formula, case, theory, remark, result
α-cristobalite SiO2(101) with 4.9 single silanols per nm², "reaction O-Zr(MeCp)2(OMe)* + O3 → O-Zr(MeCp)(OMe)(MeCpO3)* (oxidant's insertion; following O-H* + Zr(MeCp)2Me(OMe) → O-Zr(MeCp)2(OMe)* + CH4; the grafted Zr is bonded to one O of the surface), 1.63 nm² cell", RPBE//r2SCAN+rVV10, not checked against measurements, "reactant adsorption energy (negative if bound) -0.07 eV; reaction energy relative to the separated reactants -0.35 eV; reaction energy for the lowest-energy site found, from separated reactants to product -0.72 eV"
Si(111) surface covered with adsorbed hydrogen, "reaction GeH3(g) + H* → GeH4(g) (abstraction by a radical) at a surface Si atom, 1.15 nm² simulation cell", r2SCAN+rVV10, not checked against measurements, "reactant adsorption energy (negative if bound) -0.19 eV; reaction energy ΔE, separated reactants → separated products -0.26 eV; pre-desorption reaction energy, from separated reactants to adsorbed products -0.41 eV; E_des of the gaseous product 0.15 eV"
Ge(110) surface with each topmost Ge atom bonded to one F atom, "etch step (*Ge)(*GeF)GeF2 + HCl(g) → (*Ge)GeClF2 + *GeHF (HCl breaking the Ge-Ge chain bond; once the site has reacted with 1 F2), lateral cell size: 1.36 nm²", r2SCAN+rVV10, not checked against measurements, E_ads of the reactant (negative if bound) -0.40 eV; reaction energy from separated reactants to product -0.38 eV; energy of reaction from isolated reactants to product at the most favorable site sampled -0.47 eV